We ran HSE06 on Ni₆CoFe₃(010) surface (No. 11) (8.0 Å film) and found that its calculated band gap is 0.0 eV.
When C14 Laves phase Mg₂Ba(101̄0) surface (5.7 Å film) is calculated with r²SCAN, the density of states within about 0.2 eV of the Fermi level is 0.949 states/eV per atom.
When Ga substituting for Al in VAl12 (Im-3) (1 in 24) is calculated with r²SCAN, the lattice constant a is 7.524 Å, the mean distance from the doped site to its 11 nearest neighbours is 2.810 Å and the change in volume per atom is -0.039 %.
When a P dopant on a N site (site 2 of 3) in ordered In₀.₄Ga₀.₆N (No. 119) (1 in 25) is calculated with MACE-MPA-0 (machine-learned potential), the substitution energy is 1.0 eV.
When Cd₃Mg₃SSe₅ (No. 8) is calculated with HSE06, the calculated widest gap near the Fermi level is 2.511 eV and the calculated gap between filled and empty levels is 2.511 eV.
When a substitutional Co atom in α-elemental tin (1 in 32) is calculated with r²SCAN, the largest spin moment on one atom is 1.906 μB.
We ran HSEsol on CuSr₂O₂Br (No. 166) and found that its calculated widest gap near the Fermi level is 4.114 eV and its calculated gap between filled and empty levels is 4.114 eV.
We ran GGA-PBEsol on a neutral Be vacancy in BeZnTe2 (P-4m2) (32-atom cell) (remark: doubtful: the moment doesn't fit the electron count, so bands are partly filled on this k-mesh) and found that its calculated widest gap near the Fermi level is 1.456 eV and its calculated gap between filled and empty levels is 0.000 eV.
When a neutral vacancy on the In sublattice (site 4 of 7) in ordered In₀.₈₇₅Al₀.₁₂₅P₀.₁₂₅As₀.₈₇₅ (No. 25) (32-atom cell) is calculated with GGA-PBEsol, the calculated gap between filled and empty levels is 0.000 eV.
When the (11-20) surface of CoNi2Zn (R-3m) (7.5 Å film) is calculated with GGA-PBEsol, the surface energy is 2.2 J/m².
When AuBa₂O₂I(112̄0) surface (No. 166) (8.7 Å film) is calculated with HSE06, the ionization potential is 4.6 eV.
We ran r²SCAN on the (010) surface of La3FeAu (C2/m) (7.7 Å film) and found that its net moment is 0.1 μB per atom.